Simulation summary

r2SCAN gives Ti3PtC (Imma, No. 74) a ρλ product along the least favorable axis of 32.5 ×10⁻¹⁶ Ω m².

r²SCAN+U gives Fr2CoO3 (Cmcm) a magnetization M of 0.00 Bohr magnetons per atom.

r2SCAN predicts that AgMn2InS4 (I-42m, No. 121) has an in-plane (ab) hole effective mass of 5.3 m_0 and a mh* along c of 2.2 m_0.

r2SCAN predicts that Ba4CaSn3O12 (Im-3m) has an interband part of Im ε(ω) at a photon energy of 3 eV of 0.10 and an interband part of Im ε(ω) at a photon energy of 5 eV of 0.72.

r²SCAN shifted to the HSE06 gap gives CaPdNpO6 (P-31c, No. 163) a RI at 589 nm (polarization ⊥ c) of 2.48 and a refractive index at 589 nm for light polarized along c of 2.16.

r2SCAN gives La6Pt3Ag (P2_1/m, No. 11) an average QTAIM charge of La of 1.28 e, an average QTAIM charge of Pt of -2.07 e and an average QTAIM charge of Ag of -1.46 e.

r2SCAN gives CeRhSi (Pnma, No. 62) an electron m* (∥ a) of 1.7 m_0, an electron effective mass along [010] of 2.2 m_0 and a me* along c of 3.2 m_0.

r2SCAN gives BaSr2Ga2Al3 (P6_3/mmc, No. 194) a ρλ product along the least favorable axis of 46.6 ×10⁻¹⁶ Ω m².